According to MACE-MPA-0 (machine-learned potential), Nb2PtAu (space group Cmmm) has an E_form of -0.36 eV/atom.

At the DFT (r2SCAN) level, BeCu2GeTeSe3 (space group P1) shows an E_form of -0.38 eV/atom.